Simulation summary

Pu2Ir3Rh3B4 (P6/mmm), neutral boron vacancy (V_{B}) (next to 6 Ir), 24-atom cell / v2-sregTM / mean density of states in a window of roughly ±0.4 eV centred on EF: 0.800 states/eV per atom / near-EF spin polarization: 66.19 % / M_tot per cell: 20.99 μ_B / largest local spin magnetic moment μ_spin: 5.221 μ_B